{"formula": "V5AuC2", "sg": "Immm", "xc": "GFN1-xTB (tight binding)", "volume [A^3/atom]": 10.7}
{"formula": "ZnCuO2", "sg": "I4_1/amd", "xc": "SevenNet-l3i5 (machine-learned potential)", "remark": "without LO-TO splitting", "maximum zone-center phonon frequency (no LO-TO splitting) [cm⁻¹]": 423}